DFT results

Crystal & System & Method & Remark & Result \\
\hline
bare RuAl(110) & ordered monolayer of the phosphonic acid C8H19O3P (R-PO(OH)2 → RPO3* + H2, R = octyl) & optB88-vdW on rev-vdW-DF2 geometries & this kind of calculation missed its lab check; r2SCAN+rVV10's magnetism here may be an artefact; at one density or more, the molecules pull a cation off the surface, and may etch it & surface coverage giving the lowest energy per molecule, out of 3.19 and 3.99 3.19 molecules/nm² \\
bare (001) surface of the monoclinic polymorph of ZrO2 & ordered monolayer of the phosphonic acid C8H19O3P (R-PO(OH)2 → RPO3H* + H*, R = octyl, H* on a surface anion) & r2SCAN+rVV10 on rev-vdW-DF2 geometries & this kind of calculation missed its lab check; at one density or more, protons moved, so the layer isn't quite the equation's product; at one density or more, includes a rearrangement of the surface & surface coverage giving the lowest energy per molecule, out of 2.48 and 3.73 2.48 molecules/nm² \\
(0001) face of bare rhenium & ordered monolayer of the thiol C12H26S (R-SH → RS* + ½ H2, R = dodecyl) & r2SCAN+rVV10 on rev-vdW-DF2 geometries & this kind of calculation missed its lab check & surface coverage that minimizes the energy per molecule (out of 3.81, 4.36 and 5.08) 3.81 molecules/nm² \\
adsorbate-free GaN(10-10) & ordered monolayer of the carboxylic acid C8H8O2 (R-COOH → RCOO* + H*, R = benzyl, H* on a surface anion) & BEEF-vdW on rev-vdW-DF2 geometries & this kind of calculation missed its lab check & surface coverage that minimizes the energy per molecule (out of 2.43, 3.04 and 4.06) 3.04 molecules/nm² \\
bare TiC(100) & ordered monolayer of the carboxylic acid C5H10O2 (R-COOH → RCOO* + ½ H2, R = butyl) & rev-vdW-DF2 & this kind of calculation missed its lab check & surface coverage that minimizes the energy per molecule (out of 3.57, 4.29 and 5.36) 3.57 molecules/nm² \\
bare α-Al2O3(1-102) slab & ordered monolayer of the amine C6H7N (R-NH2 → RNH2*, R = phenyl) & BEEF-vdW on rev-vdW-DF2 geometries & this kind of calculation missed its lab check & surface coverage giving the lowest energy per molecule, out of 2.74 and 4.11 2.74 molecules/nm² \\
unpassivated θ-TaN(0001), Ta-terminated & ordered monolayer of the carboxylic acid C7H6O2 (R-COOH → RCOO* + ½ H2, R = phenyl) & BEEF-vdW on rev-vdW-DF2 geometries & this kind of calculation missed its lab check; at one density or more, a carboxylate has bent over, and binds through its carbon too; at one density or more, a packing with broken molecules is lower, so the layer may not last; at one density or more, a ring has leant over, and binds through its carbons & surface coverage that minimizes the energy per molecule (out of 3.36, 3.84 and 4.48) 3.36 molecules/nm² \\
bare Co(0001) & ordered monolayer of the phosphonic acid C7H9O3P (R-PO(OH)2 → RPO3H* + ½ H2, R = benzyl) & BEEF-vdW on rev-vdW-DF2 geometries & this kind of calculation missed its lab check & surface coverage that minimizes the energy per molecule (out of 3.17, 3.81 and 4.76) 3.81 molecules/nm² \\
(0001) face of bare ruthenium & ordered monolayer of the amine C18H39N (R-NH2 → RNH2*, R = octadecyl) & rev-vdW-DF2 & this kind of calculation missed its lab check & surface coverage that minimizes the energy per molecule (out of 3.97, 4.54 and 5.29) 3.97 molecules/nm² \\
bare rutile SnO2(110) & ordered monolayer of the carboxylic acid C7HF5O2 (R-COOH → RCOO* + H*, R = pentafluorophenyl, H* on a surface anion) & optB88-vdW on rev-vdW-DF2 geometries & this kind of calculation missed its lab check; sensitive to the slab's thickness & surface coverage that minimizes the energy per molecule (out of 1.86, 2.33 and 3.11) 1.86 molecules/nm² \\
(111) face of bare silver & ordered monolayer of the phosphonic acid C12H11O3P (R-PO(OH)2 → RPO3H* + ½ H2, R = biphenyl-4-yl) & r2SCAN+rVV10 on rev-vdW-DF2 geometries & this kind of calculation missed its lab check & surface coverage that minimizes the energy per molecule (out of 3.47, 3.97 and 4.63) 4.63 molecules/nm² \\
bare CoSi2(111), ending in a Si-Co-Si trilayer & ordered monolayer of the carboxylic acid C7H6O2 (R-COOH → RCOO* + ½ H2, R = phenyl) & r2SCAN+rVV10 on rev-vdW-DF2 geometries & this kind of calculation missed its lab check & surface coverage giving the lowest energy per molecule, out of 3.28 and 4.1 4.10 molecules/nm² \\
adsorbate-free NiAl(110) & ordered monolayer of the carboxylic acid C11H5F17O2 (R-COOH → RCOO* + ½ H2, R = 1H,1H,2H,2H-perfluorodecyl) & r2SCAN+rVV10 on rev-vdW-DF2 geometries & this kind of calculation missed its lab check & surface coverage that minimizes the energy per molecule (out of 2.47, 2.89 and 3.46) 2.89 molecules/nm² \\
(110) face of bare tantalum & ordered monolayer of the sulfonic acid C8H18O3S (R-SO3H → RSO3* + ½ H2, R = octyl) & BEEF-vdW on rev-vdW-DF2 geometries & this kind of calculation missed its lab check & surface coverage that minimizes the energy per molecule (out of 3.72, 4.35 and 5.21) 3.72 molecules/nm² \\
adsorbate-free TiN(100) & ordered monolayer of the alkyne C8H6 (R-C≡CH → RCC* + ½ H2, R = phenyl) & BEEF-vdW on rev-vdW-DF2 geometries & this kind of calculation missed its lab check & surface coverage that minimizes the energy per molecule (out of 3.2, 3.74 and 4.48) 4.48 molecules/nm² \\
adsorbate-free AlN(10-10) & ordered monolayer of the alcohol C12H26O (R-OH → RO* + H*, R = dodecyl, H* on a surface anion) & rev-vdW-DF2 & this kind of calculation missed its lab check & surface coverage that minimizes the energy per molecule (out of 2.59, 3.24 and 4.32) 3.24 molecules/nm² \\